| crystal | symmetry | system | theory | energy in PBE above the lower structure in its try's report [meV per atom] |
|---|---|---|---|---|
| WTcIr2 | Pmm2 | compare: structure | PBE against the same structure | 23 |